Simulation summary

At the mBEEF level, a neutral Sc-on-In antisite in Sc2InN3 (Pmmm) (48-atom cell, from the pure elements) (remark: doubtful: it includes the strain energy of another functional's geometry) shows a defect formation energy of -4.85 eV. At the r2SCAN meta-GGA level, a neutral Ti vacancy (next to 2 Ag, 7 Cu and 3 Ti) in Ti3AgCu4 (Pmm2) (32-atom cell, from the pure elements) shows a defect formation energy of 1.45 eV.